DFT results

Within SevenNet-l3i5 (machine-learned potential), TaTi2Mo3Al2 (C2) is found to have an enthalpy of formation of -0.3 eV/atom.

AcLuTe$_3$ (Cmcm) was studied in MACE-MPA-0 (machine-learned potential), where its enthalpy of formation equals -1.5 eV/atom.

Within DFT (LDA), Cu$_2$TeBr$_6$ (R$\bar{3}$) is found to have an enthalpy of formation of -0.6 eV/atom.

Within DFT-HSE06, Ni$_4$AgIn (Cmmm) is found to have an enthalpy of formation of 0.2 eV/atom.

Ga$_3$Al$_3$P$_2$Sb$_4$ (P3m1) was studied in N12, where its enthalpy of formation equals -0.1 eV/atom.

Within r2SCAN+SOC, BeHg$_4$SSe$_4$ (R3m) is found to have an enthalpy of formation of -0.3 eV/atom.

Within rev-vdW-DF2, Cd$_4$BiTeSBr (I$\bar{4}$m2) is found to have an enthalpy of formation of -0.4 eV/atom.

SrPtAs (P-6m2) was studied in MACE-MPA-0 (machine-learned potential), where its enthalpy of formation equals -1.0 eV/atom.

Within DFT-PBEsol, Zn$_2$Si$_2$PSb$_3$ (C2) is found to have an enthalpy of formation of 0.0 eV/atom.

Within DFT-PBEsol, SnGe (Imm2) is found to have an enthalpy of formation of 0.0 eV/atom.

GeO2 (Cc) was studied in DFT-r2SCAN, where its enthalpy of formation equals -1.7 eV/atom. Measurements on GeO2 (phase not stated) find a formation enthalpy of -536.8 kJ/mol (298 K).

Within DFT-HSE06, Zn$_2$SSe (I$\bar{4}$2d) is found to have an enthalpy of formation of -0.9 eV/atom.

Within DFT-HSE06, MnSnN$_2$ (I$\bar{4}$2d) (remark: not the ground state) is found to have an enthalpy of formation of -0.1 eV/atom.

BaSrZnAl (R3m) was studied in DFT-r2SCAN, where its enthalpy of formation equals -0.2 eV/atom.

Cd$_2$P$_2$O$_7$ (cadmium pyrophosphate) (C2/m) was studied in DFT-PBEsol, where its enthalpy of formation equals -2.0 eV/atom.

Within PET-MAD-S 1.6 (machine-learned potential), GeSi$_5$C$_2$ (Pmm2) is found to have an enthalpy of formation of 0.2 eV/atom.